Simulation summary

compound	theory	result
TaO2 (100) (P4_2/mnm)/MgI2 (0001) (P-3m1) interface, fit 2	r2SCAN+rVV10	shortest distance across 3.29 Å; interface dipole 0.115 eV
Al (110) (Fm-3m)/CaI2 (0001) (P-3m1) interface	r2SCAN+rVV10	shortest distance across 3.89 Å; interface dipole 0.293 eV
FeSn (0001) (P6/mmm)/GaN (10-10) (P6_3mc) interface	r2SCAN+rVV10	shortest distance across 2.17 Å; interface dipole 0.0642 eV
MoSi2 (101) (I4/mmm)/BPO4 (100) (I-4) interface	r2SCAN+rVV10	shortest distance across 2.78 Å; interface dipole 0.353 eV
Na (110) (Im-3m)/AlN (11-20) (P6_3mc) interface	r2SCAN+rVV10	shortest distance across 2.33 Å; interface dipole -0.507 eV
LaSb (100) (Fm-3m)/KH (100) (Fm-3m) interface	r2SCAN+rVV10	shortest distance across 2.59 Å; interface dipole 2.63 eV
P63/mmc Tm(10-10) on Fm-3m CaS(100)	r2SCAN+rVV10	shortest distance across 2.73 Å; interface dipole 1.42 eV
LaSn3 (110) (Pm-3m)/WS2 (0001) (P6_3/mmc) interface	r2SCAN+rVV10	shortest distance across 3.10 Å; interface dipole -1.03 eV
P63/mmc Os(10-11) on Pmn21 AgCd2GaS4(010)	r2SCAN+rVV10	shortest distance across 2.36 Å; interface dipole 0.622 eV
AlB2 (10-12) (P6/mmm)/MgSb2O6 (001) (P4_2/mnm) interface	r2SCAN+rVV10	shortest distance across 1.76 Å; interface dipole -1.24 eV
HoRh (110) (Pm-3m)/SrTe (100) (Fm-3m) interface, fit 2	r2SCAN+rVV10	shortest distance across 2.76 Å; interface dipole 1.24 eV
TiSb2 (110) (I4/mcm)/AlGaN2 (100) (Pmc2_1) [wurtzite (11-20)] interface	r2SCAN+rVV10	shortest distance across 2.00 Å; interface dipole 0.832 eV
Ni3Sn4 (001) (C2/m)/NaCl (100) (Fm-3m) interface	r2SCAN+rVV10	shortest distance across 2.94 Å; interface dipole 0.983 eV
Ir (110) (Fm-3m)/La2O3 (0001) (P-3m1) interface	r2SCAN+rVV10	shortest distance across 2.06 Å; interface dipole 1.23 eV
F-43m BP(110) on Fd-3m C(100), fit 2	r2SCAN+rVV10	shortest distance across 1.55 Å
YSi2 (10-10) (P6/mmm)/MgO (100) (Fm-3m) interface	r2SCAN+rVV10	shortest distance across 1.81 Å; interface dipole 1.41 eV
CdCN2 (01-12) (R-3m)/C (100) (Fd-3m) interface	r2SCAN+rVV10	shortest distance across 1.43 Å; interface dipole -0.938 eV
Ti (10-11) (P6_3/mmc)/CaSnO3 (01-12) (R-3) interface	r2SCAN+rVV10	shortest distance across 1.94 Å; interface dipole 1.06 eV
TaSi2 (10-10) (P6_422)/ZnS (110) (F-43m) interface	r2SCAN+rVV10	shortest distance across 2.36 Å; interface dipole -0.983 eV
Fm-3m Au(100) on P42/mnm SnO2(110)	r2SCAN+rVV10	shortest distance across 2.19 Å; interface dipole -1.05 eV
Mo2N (001) (I4_1/amd)/SrS (100) (Fm-3m) interface	r2SCAN+rVV10	shortest distance across 2.72 Å; interface dipole 1.35 eV
P63/mmc Co(0001) on P41212 SiO2(101)	r2SCAN+rVV10	shortest distance across 1.97 Å; interface dipole -2.08 eV
Pnnm PtGe2(101) on Fm-3m MgO(100), fit 2	r2SCAN+rVV10	shortest distance across 2.01 Å; interface dipole 1.17 eV
W (100) (Im-3m)/ZrSiO4 (110) (I4_1/amd) interface, fit 2	r2SCAN+rVV10	shortest distance across 2.03 Å; interface dipole -0.0227 eV